First-principles data

1. alpha-GaN, boron–vacancy defect pair (B_Ga–V_Ga), charge 0, spin 3/2, about C1 symmetry, nucleus: Ga with 4 N at 1.92 to 2.00 Å, 2.0 Å from the atom with the most spin: HSE06 ⁶⁹Ga quadrupole coupling constant 14.4 MHz, η_Q 0.80, Voronoi atomic spin population ρ -0.004 electrons, PAW-sphere s spin population of the atom -0.005 electrons, p-projected spin magnetization within the atom's PAW sphere -0.010 electrons, d-orbital spin population in the atom's PAW sphere 0.008 electrons